crystal  case  method  ionization potential [eV]
ZnWO$_{4}$  (001)-oriented film, ~7 Å thick, outermost O replaced by S  DFT-HSE06  7.51